DFT results

## amorphous oxide with a metal composition of In:Ga:Zn = 1:1:2, Zn atom (bonded to 4 O at 1.89 to 2.13 Å), pristine structure from quench run 3
r2SCAN with semicore states results
remark: such values missed their lab check; a learned potential made the glass
C_Q(⁶⁷Zn): 25.7 MHz

## (100)-oriented TiO₂/GeO₂ superlattice in the rutile structure, 2 and 1 cation planes in turn, stress-free, space group Pnnm, the ideal rutile cell's axes
r2SCAN+rVV10 results
remark: this method missed its lab check; undoped rutile TiO2 comes out much too soft
wavenumber of the soft transverse optical phonon polarised along a: 155 cm⁻¹
soft-mode frequency along the b axis: 171 cm⁻¹
c-axis soft-mode frequency: 121 cm⁻¹
fraction of the a-axis ionic permittivity due to the soft mode: 0.11
soft-mode fraction of the ionic dielectric constant along b: 0.15
relative contribution of the soft mode to the lattice dielectric constant along c: 0.70

## interstitial oxygen in amorphous indium gallium zinc oxide (In:Ga:Zn = 3:2:1), charge -2, as an oxide ion, with O bonded to Ga at 1.80 Å, In at 2.05 Å
DFT-r2SCAN results
remark: a learned potential made the glass
harmonic wavenumber of the highest localised defect vibration (host immobilised): 660 cm⁻¹
Bader charge on that O atom: -1.29 e

## single Al-for-Si substitution 3.3 Å under the mixed Ni–Si termination of NiSi(010), c > a > b cell setting
r2SCAN+rVV10 on rescaled rev-vdW-DF2 geometries results
remark: the same calculation in rev-vdW-DF2 missed its lab check on pure metals; run without spin, though it may be magnetic
Al_Si defect formation energy with chemical potentials from solid Al and solid Si: -0.07 eV
seg. energy (ref. like site at depth 5.0 Å, negative favors this site): -0.08 eV

## amorphous HfO2 with 6.7 OH per nm², surface Hf atom (bonded to 6 O, and to O of the adsorbate; 3.2 Å below the adsorbate-free surface's top heavy atom) beside intact adsorbed acetylacetone (enol), coverage 0.84 per nm²
HSE06 ΔSCF on r2SCAN+rVV10 geometries results
remark: its lab check passed, but had no case like this; one small patch, and a learned potential made the glass; its calibration, in a metal, may not carry over; less sure for a transition metal in a compound
hafnium 4f7/2 ionisation energy referred to the adsorbate-free surface's vacuum level after calibration against a single measured line: 20.84 eV

## D022 TaNi₃
r2SCAN + Boltzmann transport results
remark: this method missed its lab check
electron-phonon resistivity at 295 K along [100]: 8.71 μΩ-cm
electron-phonon resistivity at 295 K along [001]: 11.5 μΩ-cm
average electrical resistivity over crystal directions at 295 K, phonon scattering only: 9.48 μΩ-cm

## reaction of [Cr(H₂O)₆]³⁺ with C₂H₇NO in water to yield [Cr(C₂H₇NO)(H₂O)₅]³⁺ and H₂O, ligand, in any protonation state: ethanolamine
PBE0-D3(BJ)/SMD//B3LYP-D4 with no outer waters results
remark: the same calculation in ωB97M-V/SMD missed its lab check; the method's mean absolute error on like measurements is 8.8 log units
log₁₀ K_bind (25 °C): 11.6

## elementary step SiF₃CH₃* → SiF₂CH₃* + F* on Si-terminated MoSi₂(112) (tetragonal phase) at an initial F* coverage of 14.5 nm⁻², surface cell area 1.24 nm²
RPBE//rev-vdW-DF2 results
remark: the surface itself rearranges; the layer rearranges into a higher form than its reference, and a lower one may exist; an adsorbed state may be short-lived; the layer has a lower arrangement that the search missed; counts from the reactant's rearranged layer; the top may be too high, as its layer is in a higher form than the reactant's; may include a further rebuilding of the surface
Ea of the reverse step, with the products adsorbed apart as the reference: 0.99 eV

## Si, Se-vacancy complex (V_Si–Se_Si), charge +1, spin 1/2, about Cs symmetry, nucleus: Se with 3 Si at 2.43 to 2.44 Å, part of the defect, 3.9 Å from the atom with the most spin
PBEsol on HSE06 geometries results
Voronoi spin population of the atom: 0.010 electrons

## amorphous oxide with a metal composition of In:Ga:Zn = 1:3:2, Zn atom (neighbours O at 2.01, 2.01, 2.09, 2.10 and 2.21 Å; nearest metal Ga at 2.88 Å; 2.74 Å from the defect) at an O vacancy (charge +2; the missing O was bonded to 2 In and 1 Zn; nearest metals In at 2.2 Å, In at 2.5 Å, Zn at 2.7 Å, Ga at 3.4 Å and Ga at 3.5 Å)
HSE06 ΔSCF on r2SCAN geometries results
remark: not checked against measurements; a learned potential made the glass; includes a lasting rearrangement of the glass; without the cell's charged background, about 0.2 eV higher per unit of positive charge
Zn 2p chemical shift in binding energy, referenced to the average of all Zn sites in the defect-free film: 0.33 eV

## wurtzite AlN co-doped with Zn (8.33% of cation sites) and Ti (8.33% of cation sites), (0001) growth plane, +1% biaxial strain, disorder represented by a single quasi-random Al₄₀Zn₄Ti₄N₄₈ supercell
HSE06 on r2SCAN+rVV10 geometries results
remark: this method missed its lab check
theoretical band gap (counting any defect levels): 2.94 eV

## an antiparallel bilayer of ZrSe2 sliding from AbC AcB to AbC BaC stacking, under a vertical pressure of 2 GPa, sites lettered from the bottom, anions in capitals
rev-vdW-DF2 results
remark: not checked against measurements; sensitive to the choice of valence shells
interlayer slip barrier: 25.09 meV per unit cell
sliding energy barrier per unit area: 2.040 meV/Å^2
interlayer shear strength: 470 MPa